DFT results

Calculations on Mg30O32TiV in P4/mmm with r²SCAN+U yield a mean Bader charge on magnesium atoms of 1.74 e, a mean Bader charge on titanium atoms of 1.51 e, a mean Bader charge on vanadium atoms of 1.45 e and a mean Bader charge on oxygen atoms of -1.73 e.